monoclinic ZrO₂, complex formed by zirconium-site scandium and oxygen-site carbon, charge 0, spin 1/2, on the O site with 3 Zr at a mean 2.09 Å, about C1 symmetry, nucleus: Zr with 6 O at 2.04 to 2.34 Å and 1 C at 2.41 Å, 2.41 Å from the atom with the most spin; DFT-HSE06 (remark: this charge is never the stable one; the isotropic part is numerically unsure by about 3 MHz; the isotropic part lacks core polarization); a_iso(⁹¹Zr) -17.0 MHz
ordered Hf₀.₅Zr₀.₅O₂ (Pc, monoclinic), complex formed by interstitial hydrogen and zirconium-site yttrium, polar orthorhombic phase, Hf and Zr in alternate (001) planes, charge +1, spin 1/2, about C1 symmetry, nucleus: Zr with 7 O at 2.07 to 2.20 Å and 1 H at 2.43 Å, 3.2 Å from the atom with the most spin; PBEsol on HSE06 geometries (remark: a lower, rearranged state exists; the isotropic part is numerically unsure by about 3 MHz; the isotropic part lacks core polarization); a_iso(⁹¹Zr) 2.26 MHz